First-principles data

crystal  space group  method  offset of the lowest direct gap above the band gap calculated with DD-RSH-CAM [eV]
LiAcMo6Se6S2  P1  DD-RSH-CAM with spin-orbit coupling  0.13